DFT results

Pb2P2O7 (P-1) was studied in r²SCAN shifted to the HSE06 gap, where its n(0) equals 1.88, its high-frequency relative permittivity equals 3.55, its index of refraction n for 589 nm light equals 1.92, its birefringence Δn at long wavelengths equals 0.022, its Δn(589 nm) equals 0.024 and its V<sub>d</sub> equals 38.